DFT results

[PBE+D3(BJ)] Ti2AsPCl2 (space group Pm), sheet, 1 layer (remark: doubtful): VBM depth below vacuum = 5.15 eV
[PBE] trigonal MnFeNi (space group P3m1, No. 156): density of electronic states g(E) within roughly 0.2 eV on either side of the Fermi level = 1.268 states/eV per atom, ⟨v_F⟩ = 2.817 10⁵ m/s
[r2SCAN] (100) triclinic BaFe2P2O8 surface (space group P-1, No. 2), 4.0 Å thick: net spin moment = 0.62 Bohr magnetons per atom
[HSE06@PBE] trigonal GaAlAsSb (space group P3m1, No. 156): calculated smallest direct gap = 0.869 eV
[PBEsol] (11-20) rhombohedral CdZnSSe surface (space group R3m, No. 160), 8.1 Å thick: VBM depth below vacuum = 5.87 eV
[r2SCAN+D3(BJ)] B1 magnesium oxide, Li_Mg, 1/16 substitution: calculated largest energy gap near the Fermi level = 5.918 eV, calculated E_gap (HOMO-LUMO) = 0.000 eV [experimental value: undoped MgO (rock-salt, Fm-3m): band gap = 7.8 eV (approximate)]
[LDA] trigonal WVS3Se (space group P3m1, No. 156), Bi_Se, 1/4 substitution (remark: doubtful: it includes the strain energy of another functional's geometry): substitution energy = 2.12 eV
[PBE] trigonal InGaAl2Sb4 (space group P3m1, No. 156), neutral V_In, 32-atom supercell, referenced to the pure elements (remark: doubtful): defect formation enthalpy ΔH_f = 1.75 eV
[LDA] Ga6TeSe5, two-dimensional crystal (remark: doubtful: it includes the strain energy of another functional's geometry): formation enthalpy = -0.46 eV/atom
[PBEsol] rhombohedral Ge4Si3C (space group R3m, No. 160), As_Ge (site 2 of 4), 1/16 substitution: density of electronic states g(E) within roughly 0.4 eV on either side of the Fermi level = 0.136 states/eV per atom
[PET-OMAD-S+D3(BJ) (machine-learned potential)] Zn4TeSe3 (space group P-43m): bulk modulus = 64 GPa
[RPBE] tetragonal Ti4CS (space group I-4m2, No. 119): density of electronic states g(E) within roughly 0.2 eV on either side of the Fermi level = 0.555 states/eV per atom
[PBEsol+SOC] ruthenium, (0001) slab, around 9 Å in thickness: vacuum work function = 5.11 eV
[r2SCAN] cubic NbV (space group Pm-3m, No. 221) (remark: doubtful: the cell and its end members may not have kept one structure): alloy formation energy referenced to the Im-3m phases of vanadium and niobium = 62.85 meV per atom
[MACE-MPA-0 (machine-learned potential)] 2H-niobium disulfide (space group P63/mmc, No. 194) (remark: doubtful: it includes the strain energy of another functional's geometry): formation enthalpy = -1.00 eV/atom [experimental value: NbS2 (phase not stated): formation enthalpy = -356 kJ/mol (298.15 K)]
[PBEsol] Ti2Co3Al3 (space group P-4m2), neutral Ti vacancy (next to 8 Al and 4 Co), 32-atom cell: density of electronic states g(E) within roughly 0.4 eV on either side of the Fermi level = 0.924 states/eV per atom
[PBE] body-centered tetragonal indium: density of electronic states g(E) within roughly 0.2 eV on either side of the Fermi level = 0.443 states/eV per atom, ⟨v_F⟩ = 15.16 10⁵ m/s
[EAM (force field)] cubic CuAl3 (space group Pm-3m, No. 221): mean atomic volume = 13.7 Å^3/atom
[SevenNet-0 (machine-learned potential)] rhombohedral YSc2Ga2N5 (space group R-3m, No. 166), neutral V_N (next to 3 Ga and 3 Sc), 30-atom supercell, referenced to the pure elements: defect formation enthalpy ΔH_f = 2.52 eV
[PBE] hcp Rh (space group P63/mmc), (11-20) surface, 9.5 Å film: mean nearest-neighbour distance = 2.638 Å, extent of the slab's atomic coordinates along the surface normal = 7.944 Å, smallest interatomic separation = 2.621 Å
[r2SCAN+rVV10] BaCo2As2 (space group I4/mmm), (101) surface, 7.3 Å film (remark: doubtful): vacuum work function = 3.66 eV
[HSE06@PBE] (10-10) wurtzite Si0.5Ge0.5 surface (space group P63mc, No. 186), film thickness: 13.6 Å, termination: H: calculated smallest direct gap = 1.339 eV
[PBE] (110) tetragonal tantalum disilicide surface (space group I4/mmm, No. 139), 9.3 Å thick: mean nearest-neighbour distance = 2.663 Å, extent of the slab's atomic coordinates along the surface normal = 6.930 Å, smallest interatomic separation = 2.651 Å
[PBEsol] orthorhombic perovskite potassium niobate, neutral V_K, supercell size: 30 atoms: mean radial displacement of the defect's first coordination shell (positive outward) = 0.027 Å, maximum atomic displacement in the host lattice = 0.045 Å